Calculated properties

Task: estimate the HSE06 result for CrP4 (space group C2/c).
Answer: formation enthalpy -0.18 eV/atom

Q: What does PBEsol give for Ti6V6Cr2Cu (space group Fmmm)?
A: The formation enthalpy is 0.03 eV/atom.

Q: What does r2SCAN+D3(BJ) give for H2HgNBr (space group Pmma)?
A: The formation enthalpy is -0.40 eV/atom.

Q: What does BEEF-vdW give for Sr4Ir4Ga2SiGe (space group I4mm)?
A: The formation enthalpy is -0.59 eV/atom.

Task: estimate the LDA result for Ti4Mo5 (space group Fmmm) (remark: doubtful: it includes the strain energy of another functional's geometry).
Answer: formation enthalpy -0.10 eV/atom

Q: What does rev-vdW-DF2 give for In2AlGaSSe3 (space group Pm)?
A: The formation enthalpy is -0.61 eV/atom.

Q: What does HSE06 give for CuSn2 (space group Pnma) (remark: doubtful: it includes the strain energy of another functional's geometry)?
A: The formation enthalpy is 0.07 eV/atom.

Task: estimate the HSE06 result for Ba3Ca3As4P2 (space group R32).
Answer: formation enthalpy -1.20 eV/atom

Task: estimate the LDA result for TiTa (space group P4/nmm) (remark: doubtful: it includes the strain energy of another functional's geometry).
Answer: formation enthalpy 0.08 eV/atom

Q: What does HSE06 give for SrAl2H2 (space group P-3m1) (remark: doubtful: it includes the strain energy of another functional's geometry)?
A: The formation enthalpy is -0.34 eV/atom.

Task: estimate the PET-OMat-S (machine-learned potential) result for Ti4Hf2Ir4Co2Al3Ga (space group Fmm2) (remark: doubtful: it relaxed to a cell whose proportions differ from the given one's by over 8%).
Answer: formation enthalpy -0.66 eV/atom

Task: estimate the r2SCAN+SOC result for Li2HgBr4 (space group I-4).
Answer: formation enthalpy -1.32 eV/atom